Computed values

| compound | symmetry | theory | result |
|---|---|---|---|
| strontium gadolinium oxide (Sr3Gd4O9) | R3 | r²SCAN and HSE06 | stiffness matrix element C11 187 GPa; stiffness matrix element C12 93.5 GPa; stiffness matrix element C13 62.4 GPa; stiffness matrix element C33 210 GPa; stiffness matrix element C44 34.0 GPa; stiffness matrix element C14 1.7 GPa |
| ZnCr2O7 | P21 | r2SCAN | stiffness matrix element C44 11.6 GPa; stiffness matrix element C55 13.4 GPa; stiffness matrix element C66 5.4 GPa; stiffness matrix element C15 -7.3 GPa; stiffness matrix element C25 -0.1 GPa; stiffness matrix element C35 0.0 GPa |